Calculated properties

Calculations on the C_{N}–Vac_{N} complex in hexagonal BN (at the measured lattice, charge +1, spin 1/2, about Cs symmetry, nucleus: B with 2 N at 1.40 to 1.41 Å, 2.85 Å from the atom with the most spin) with HSE06 (remark: in a test radical the isotropic part was over 25% off the all-electron value) yield a principal ¹¹B hyperfine coupling constant of smallest magnitude of -2.30 MHz, a middle ¹¹B hyperfine tensor eigenvalue (ordered by magnitude) of -3.93 MHz, a largest-magnitude principal value of the ¹¹B hyperfine tensor of -4.36 MHz and a core contribution to A_iso(¹¹B) of 0.14 MHz.